{"formula": "α-cristobalite SiO2(101) surface with a single-silanol density of 4.9 nm⁻²", "case": "reaction O-Hf(OEt)3* + H2O → O-Hf(OH)(OEt)2* + EtOH (co-reactant's ligand exchange; following O-H* + Hf(OEt)4 → O-Hf(OEt)3* + EtOH; the grafted Hf is bonded to one O and one OH of the surface), 1.63 nm² simulation cell", "xc": "transition-state theory on r2SCAN+rVV10", "remark": "this method missed its lab check on barriers; the products lie above the transition state", "log10 of the surface reaction rate constant in s⁻¹, starting from the adsorbed state, at 100 °C": 8.8, "log10 of the surface reaction rate constant in s⁻¹, starting from the adsorbed state, at 200 °C": 9.6, "log10 of the surface reaction rate constant in s⁻¹, starting from the adsorbed state, at 300 °C": 10.1, "log10 of the surface reaction rate constant in s⁻¹, starting from the adsorbed state, at 400 °C": 10.4}
{"formula": "clean Si(001)-2×1 whose outermost atomic layer is Ge", "case": "reaction SiH2Cl2(g) → SiHCl2* + H* (dissociative adsorption) at the two atoms of one dimer (bare Ge and bare Ge), 2.36 nm² simulation cell", "xc": "transition-state theory on rev-vdW-DF2//r2SCAN+rVV10", "remark": "r2SCAN+rVV10 missed its lab check on barriers", "log10 of the surface reaction rate constant in s⁻¹, starting from the adsorbed state, at 800 °C": 9.2, "log10 of the surface reaction rate constant in s⁻¹, starting from the adsorbed state, at 1000 °C": 9.6}
{"formula": "Si(001)-2x1:H", "case": "reaction Si3H8(g) + H* → SiH3* + Si2H6(g) (exchange with a surface group; the molecule's Si atom gives one of its own H atoms to the leaving group, and takes the surface's) at a surface Si atom, 2.36 nm² simulation cell", "xc": "transition-state theory on rev-vdW-DF2//r2SCAN+rVV10", "remark": "not checked against measurements", "log10 of the surface reaction rate constant in s⁻¹, starting from the adsorbed state, at 800 °C": 4.6, "log10 of the surface reaction rate constant in s⁻¹, starting from the adsorbed state, at 1000 °C": 5.9}